Calculated properties

clean W(100), one impact of a neutral 8 eV He atom, target at 0 K, bombarded at normal incidence, line of incidence 0.70 Å from W in the surface plane and 1.64 Å from W 1.5 Å beneath it, depth zero at the highest host atom, negative on the vacuum side by r2SCAN molecular dynamics (remark: one trajectory, not a mean) => projectile KE after 19.8 fs 6.58 eV, projectile KE after 23.5 fs 6.80 eV, projectile KE after 30.5 fs 7.34 eV, projectile KE after 37.4 fs 7.48 eV, projectile KE after 40.8 fs 7.55 eV, projectile KE after 47.6 fs 7.63 eV
clean Pt(111), one impact of a neutral 4 eV Xe atom, angle to normal: 45°, impact parameters: 1.09 Å and 1.00 Å (two top-layer Pt atoms), slab temperature: 0 K, depth origin: topmost host atom, positive downward by r2SCAN molecular dynamics (remark: one trajectory, not a mean) => projectile KE after 1.3 fs 4.05 eV, projectile KE after 27.2 fs 4.09 eV, projectile KE after 53.7 fs 4.11 eV, projectile KE after 80.2 fs 4.02 eV, projectile KE after 107.4 fs 3.64 eV, projectile KE after 136.6 fs 2.49 eV
Si(100)-(2×1):F with one F per dimer Si atom, one impact of a neutral 25 eV Ar atom, incident along the normal, aimed at a point 0.1 Å from the middle of the widest gap between the top atoms, on a line that passes 1.89 Å from Si 1.2 Å below the top and 0.15 Å from Si 2.5 Å below the top, slab at 0 K, depths below the host's highest atom, negative above it by r2SCAN molecular dynamics (remark: one trajectory, not a mean) => projectile KE after 37.6 fs 16.37 eV, projectile KE after 46 fs 5.56 eV, projectile KE after 130.5 fs 0.08 eV, projectile KE after 256.5 fs 0.15 eV, projectile KE after 424.5 fs 0.02 eV, projectile KE after 550.5 fs 0.00 eV
clean m-HfO2(-111), one impact of a neutral 5 eV O atom, incident along the normal, aimed at a point 0.1 Å from the highest Hf atom, on a line that passes 1.69 Å from O at the top and 0.10 Å from Hf 0.9 Å below the top, slab at 0 K, depths below the host's highest atom, negative above it by r2SCAN molecular dynamics (remark: the total energy wasn't well conserved; one trajectory, not a mean) => projectile KE after 55 fs 2.80 eV, projectile KE after 66.8 fs 1.85 eV, projectile KE after 80 fs 1.98 eV, projectile KE after 93 fs 1.89 eV
(0001)-oriented graphite, one impact of a neutral 5 eV Ar atom, angle to normal: 60°, impact parameters: 1.79 Å and 1.37 Å (two top-layer C atoms), slab temperature: 0 K, depth origin: topmost host atom, positive downward by r2SCAN molecular dynamics (remark: the total energy wasn't well conserved; one trajectory, not a mean) => projectile KE after 72.8 fs 3.54 eV, projectile KE after 88.4 fs 3.64 eV, projectile KE after 119.6 fs 3.79 eV, projectile KE after 135.2 fs 3.82 eV, projectile KE after 150.7 fs 3.84 eV, projectile KE after 181.9 fs 3.84 eV